DFT results

At the optB88-vdW//rev-vdW-DF2 level, an adsorbed layer of CO on Si-terminated TaSi2(10-12) (A = 1.53 nm²) (remark: not checked against measurements) shows an adsorption energy per adsorbate averaged over the adlayer, 0.7 per square nanometre, negative if bound of -1.38 eV, an adsorption energy per adsorbate averaged over the adlayer, 2.0 per square nanometre, negative if bound of -1.36 eV, an adsorption energy per adsorbate averaged over the adlayer, 3.9 per square nanometre, negative if bound of -1.31 eV, an adsorption energy per adsorbate averaged over the adlayer, 5.9 per square nanometre, negative if bound of -1.21 eV, an adsorption energy per adsorbate averaged over the adlayer, 9.8 per square nanometre, negative if bound of -0.87 eV and an adsorption energy per adsorbate averaged over the adlayer, 13.1 per square nanometre, negative if bound of -0.70 eV.